Computed values

nitrided Si(001)/SiO2 stack, Si atom (bonded to 1 H at 1.52 Å, 1 O at 1.65 Å and 2 Si at 2.33 to 2.34 Å; bonded to the added H; 1.3 Å into the Si from the interface) at a regular Si-Si bond with added H and OH (charge 0; 1.0 Å into the Si from the interface) in a stack; hybrid DFT (HSE06) (remark: one small model of the interface); silicon partial atomic charge (IAO scheme, ground state): 0.74 e
SiO2 on 4H-SiC(0001) and (000-1), Si atom (bonded to 3 O at 1.61 to 1.66 Å and 1 Si at 2.41 Å; 1.3 Å from the defect's centre; 3.6 Å into the amorphous SiO2 from the interface at the Si face (0001) of 4H-SiC) at an O vacancy (charge +2; 2.7 Å into the amorphous SiO2 from the interface at the Si face (0001) of 4H-SiC) in a stack; hybrid DFT (HSE06) (remark: one small model of the interface); silicon partial atomic charge (IAO scheme, ground state): 1.39 e